The Mn_i defect in magnesium oxide (MgO) was studied in r2SCAN with HSE06 band edges (remark: a lower state may be missing; such peaks were too low in GaN), where its emission peak energy for radiative electron capture in charge state +2 equals 1.67 eV.

Within r2SCAN with HSE06 band edges, the As_i defect in Al7BN8 (#8) (alloy with an ordered atomic arrangement) (remark: a lower state may be missing; such peaks were too low in GaN) is found to have an emission peak energy for radiative electron capture in charge state +2 of 1.66 eV.

The Au_i defect in alpha-silicon nitride (#159) was studied in r2SCAN with HSE06 band edges (remark: a lower state may be missing; such peaks were too low in GaN), where its free-to-bound emission peak (radiative hole capture, initial q = 0) equals 2.73 eV.

The Mn_i defect in hexagonal boron nitride was studied in r2SCAN+rVV10 with HSE06 band edges (remark: a lower state may be missing; such peaks were too low in GaN), where its free-to-bound emission peak (radiative hole capture, initial q = 0) equals 2.75 eV.

Within r2SCAN with HSE06 band edges, Nb on Ga's site in wurtzite GaN (P63mc) (remark: such peaks were too low in GaN) is found to have a free-to-bound emission peak (radiative hole capture, initial q = +1) of 1.83 eV.

The Ti_Zn defect in zinc selenide (ZnSe) was studied in r2SCAN with HSE06 band edges (remark: such peaks were too low in GaN; this method missed its lab check on levels), where its free-to-bound emission peak (radiative hole capture, initial q = 0) equals 1.17 eV.

Within r2SCAN with HSE06 band edges, the As_O defect in rhombohedral BTO (remark: such peaks were too low in GaN; this method missed its lab check on levels) is found to have a free-to-bound emission peak (radiative hole capture, initial q = -1) of 2.07 eV.

Interstitial C in Dy2O3 (Ia-3) was studied in r2SCAN with HSE06 band edges (remark: a lower state may be missing; such peaks were too low in GaN), where its free-to-bound emission peak (radiative hole capture, initial q = +1) equals 1.74 eV.

The Ta_i defect in fluorite calcium fluoride was studied in r2SCAN with HSE06 band edges (remark: a lower state may be missing; an unsure finite-size correction; such peaks were too low in GaN), where its free-to-bound emission peak (radiative hole capture, initial q = +2) equals 4.53 eV.

La on Li's site in ferroelectric LiNbO3 (R3c) was studied in r2SCAN with HSE06 band edges (remark: the carriers may be the host's own; a charge may not be stable; such peaks were too low in GaN), where its emission peak energy for radiative electron capture in charge state +3 equals 3.25 eV.

W on Hf's site in monoclinic HfO2 (P21/c) was studied in r2SCAN with HSE06 band edges (remark: such peaks were too low in GaN), where its emission peak energy for radiative electron capture in charge state +2 equals 2.11 eV.

The Ti_Y defect in YAl3N4 (#8) (alloy with an ordered atomic arrangement) was studied in r2SCAN with HSE06 band edges + a polaron self-interaction correction (remark: such peaks were too low in GaN; this method missed its lab check on levels), where its free-to-bound emission peak (radiative hole capture, initial q = 0) equals 2.32 eV.

Within r2SCAN with HSE06 band edges, the Cl_P defect in gallium phosphide (GaP) (remark: a charge may not be stable; such peaks were too low in GaN) is found to have a free-to-bound emission peak (radiative hole capture, initial q = +1) of 1.33 eV.

The C_Al defect in ordered In0.125Al0.875N (#8) (ordered alloy, Wyckoff position 4b, coordinated by 4 N at an average distance of 1.89 Å) was studied in r2SCAN with HSE06 band edges (remark: such peaks were too low in GaN; this method missed its lab check on levels), where its free-to-bound emission peak (radiative hole capture, initial q = 0) equals 2.61 eV.

The Mg_Hf defect in ordered Hf0.5Zr0.5O2 (#2) (alloy with an ordered atomic arrangement) was studied in r2SCAN with HSE06 band edges + a polaron self-interaction correction (remark: a charge may not be stable; such peaks were too low in GaN), where its emission peak energy for radiative electron capture in charge state -1 equals 2.95 eV.

Within r2SCAN with HSE06 band edges, substitutional vanadium on the Si site in 4H-silicon carbide (substitutional site 2a, coordination number 4 with C ligands, mean bond length at the site 1.88 Å) (remark: such peaks were too low in GaN; this method missed its lab check on levels) is found to have an emission peak energy for radiative electron capture in charge state +1 of 1.31 eV.